First-principles data

hexagonal zinc telluride (ZnTe) (space group P6₃mc, No. 186), under biaxial strain of +2% in the (0001) plane, other dimensions fixed by bond-order (force field) -> strain-induced change in total energy 8.324 meV per atom, average in-plane stress (σxx + σyy)/2 (tensile > 0) 2.262 GPa
tetragonal Cu₃CoTi₄ (space group I4mm, No. 107), under biaxial strain of +1.6% in the (001) plane, other dimensions fixed by SevenNet-l3i5 (machine-learned potential) -> strain-induced change in total energy 6.741 meV per atom, average in-plane stress (σxx + σyy)/2 (tensile > 0) 4.630 GPa
rhombohedral Al₃Pd₄Hf (space group R3̄m, No. 166), under biaxial strain of -3% in the (0001) plane, other dimensions fixed by PET-OMAD-S (machine-learned potential) -> strain-induced change in total energy 32.36 meV per atom, average in-plane stress (σxx + σyy)/2 (tensile > 0) -12.40 GPa
orthorhombic RhTa₅ (space group Cmmm, No. 65), ε = +3% along [100], all other strain components zero by BEEF-vdW -> strain-induced change in total energy 12.71 meV per atom, stress along the uniaxial loading direction (positive for tension) 7.761 GPa
orthorhombic IrMo₃Ta₄ (space group Pmmm, No. 47), +0.8% isotropic strain within the (001) plane by PET-MAD-S 1.6 (machine-learned potential) -> strain-induced change in total energy 2.171 meV per atom, average in-plane stress (σxx + σyy)/2 (tensile > 0) 2.591 GPa
orthorhombic ordered Ta₀.₅Nb₀.₅As (space group Imm2, No. 44), +1.2% isotropic strain within the (001) plane by HSE06 hybrid DFT -> strain-induced change in total energy 5.099 meV per atom, average in-plane stress (σxx + σyy)/2 (tensile > 0) 4.080 GPa
tetragonal Rh₂UGe₂ (space group I4/mmm, No. 139), uniaxially strained by +0.8% along [100] by MACE-MPA-0 (machine-learned potential) -> strain-induced change in total energy 0.473 meV per atom, stress along the uniaxial loading direction (positive for tension) 1.075 GPa
stannite CZGSe (space group I4̄2m, No. 121), under biaxial strain of +2% in the (100) plane, other dimensions fixed by OFR2 -> strain-induced change in total energy 6.699 meV per atom, average in-plane stress (σxx + σyy)/2 (tensile > 0) 2.762 GPa
stannite-type SnHgCu₂Se₄, +2.4% isotropic strain within the (001) plane by r2SCAN meta-GGA -> strain-induced change in total energy 4.891 meV per atom, average in-plane stress (σxx + σyy)/2 (tensile > 0) 1.349 GPa
rhombohedral ordered Cd₀.₆Hg₀.₄S₀.₂Se₀.₈ (space group R3m, No. 160), uniaxially strained by +1% along [0001] by Stillinger-Weber (force field) -> strain-induced change in total energy 0.672 meV per atom, stress along the uniaxial loading direction (positive for tension) 0.794 GPa
tetragonal Cu₂NiCoLa₂Si₄ (space group P4mm, No. 99), -1.5% isotropic strain within the (110) plane by r2SCAN meta-GGA -> strain-induced change in total energy 4.580 meV per atom, average in-plane stress (σxx + σyy)/2 (tensile > 0) -2.957 GPa
antiperovskite SnSr₃O, +3% [110]/[001] shear strain by optB88-vdW -> strain-induced change in total energy 3.148 meV per atom, stress in shear 1.230 GPa
tetragonal chrome carbide (Cr₃C₂) (space group P4/mbm, No. 127), +1% isotropic strain within the (110) plane by PET-OMAD-S (machine-learned potential) -> strain-induced change in total energy 2.665 meV per atom, average in-plane stress (σxx + σyy)/2 (tensile > 0) 5.175 GPa
Ba3SrMg2Si4O14 (space group Cm), +1% uniaxial strain along [010] by r2SCAN meta-GGA -> strain-induced change in total energy 0.519 meV per atom, stress along the uniaxial loading direction (positive for tension) 1.297 GPa
high-temperature hexagonal barium monoaluminate, -2.4% isotropic strain within the (0001) plane by optPBE-vdW -> strain-induced change in total energy 10.89 meV per atom, average in-plane stress (σxx + σyy)/2 (tensile > 0) -4.676 GPa
triclinic HgZn₂Te₃ (space group P1, No. 1), uniaxially strained by +1.2% along [001] by GGA-PBEsol -> strain-induced change in total energy 0.690 meV per atom, stress along the uniaxial loading direction (positive for tension) 0.687 GPa
orthorhombic In₆PAs₅ (space group C222, No. 21), +1% isotropic strain within the (100) plane by r2SCAN meta-GGA -> strain-induced change in total energy 1.377 meV per atom, average in-plane stress (σxx + σyy)/2 (tensile > 0) 0.794 GPa
trigonal SbS (space group P3̄m1, No. 164), +1% isotropic strain within the (0001) plane by PBEsol+D3 (remark: doubtful: it relaxed to a cell whose proportions differ from the given one's by over 8%) -> strain-induced change in total energy 1.432 meV per atom, average in-plane stress (σxx + σyy)/2 (tensile > 0) 0.916 GPa
rhombohedral ordered Y₂Hf₀.₅Zr₁.₅O₇ (space group R3̄m, No. 166), -1.5% isotropic strain within the (0001) plane by PET-OMat-S (machine-learned potential) -> strain-induced change in total energy 5.685 meV per atom, average in-plane stress (σxx + σyy)/2 (tensile > 0) -4.716 GPa
rhombohedral PbMgSSe (space group R3m, No. 160), uniaxially strained by -2.4% along [0001] by PET-OMat-S (machine-learned potential) -> strain-induced change in total energy 3.070 meV per atom, stress along the uniaxial loading direction (positive for tension) -1.677 GPa
trigonal ordered MgS₀.₅Se₀.₂₅Te₀.₂₅ (space group P3m1, No. 156), -2% isotropic strain within the (0001) plane by MACE-MPA-0 (machine-learned potential) -> strain-induced change in total energy 4.940 meV per atom, average in-plane stress (σxx + σyy)/2 (tensile > 0) -1.489 GPa
TlI-type tin(II) sulfide, under biaxial strain of +2% in the (010) plane, other dimensions fixed by MACE-MPA-0 (machine-learned potential) -> strain-induced change in total energy 6.060 meV per atom, average in-plane stress (σxx + σyy)/2 (tensile > 0) 1.803 GPa
triclinic ordered MgAs₀.₅P₃.₅ (space group P1, No. 1), uniaxially strained by -2% along [001] by GGA-PBEsol -> strain-induced change in total energy 2.661 meV per atom, stress along the uniaxial loading direction (positive for tension) -2.119 GPa
trigonal SnHf₄S₇Se₃ (space group P3m1, No. 156), ε = +2.4% along [112̄0], all other strain components zero by r²SCAN+D3(BJ) -> strain-induced change in total energy 5.521 meV per atom, stress along the uniaxial loading direction (positive for tension) 3.216 GPa
trigonal Zn₂MgO₃ (space group P3̄m1, No. 164), under biaxial strain of +1.6% in the (0001) plane, other dimensions fixed by WC -> strain-induced change in total energy 6.008 meV per atom, average in-plane stress (σxx + σyy)/2 (tensile > 0) 6.339 GPa
triclinic C₁₈H₄Cl₄As₄S₄ (space group P1̄, No. 2), ε = +3% along [001], all other strain components zero by rVV10 -> strain-induced change in total energy 2.660 meV per atom, stress along the uniaxial loading direction (positive for tension) 1.623 GPa
double perovskite TaLa₂NaO₆, under biaxial strain of -1.5% in the (001) plane, other dimensions fixed by r2SCAN meta-GGA -> strain-induced change in total energy 6.030 meV per atom, average in-plane stress (σxx + σyy)/2 (tensile > 0) -4.484 GPa
orthorhombic lanthanum cuprate (La₂CuO₄) (space group Cmce, No. 64), +1.5% [001]/[100] shear strain by SevenNet-0 (machine-learned potential) -> strain-induced change in total energy 0.693 meV per atom, stress in shear 1.059 GPa
trigonal Hg₄Mg₂SSe₅ (space group P3m1, No. 156), under biaxial strain of -3% in the (0001) plane, other dimensions fixed by SevenNet-l3i5 (machine-learned potential) -> strain-induced change in total energy 17.43 meV per atom, average in-plane stress (σxx + σyy)/2 (tensile > 0) -3.403 GPa
tetragonal Pt₃Fe (space group I4/mmm, No. 139), under biaxial strain of +1.5% in the (001) plane, other dimensions fixed by EAM (force field) -> strain-induced change in total energy 11.48 meV per atom, average in-plane stress (σxx + σyy)/2 (tensile > 0) 8.584 GPa
Ge4SeTe3 (space group Cm), -2.4% biaxial strain in the (001) plane by SG4 -> strain-induced change in total energy 5.433 meV per atom, average in-plane stress (σxx + σyy)/2 (tensile > 0) -1.694 GPa
hexagonal Fe₅Sc (space group P6/mmm, No. 191), +3% [11̄00]/[112̄0] shear strain by MACE-MPA-0 (machine-learned potential) -> strain-induced change in total energy 2.909 meV per atom, stress in shear 2.287 GPa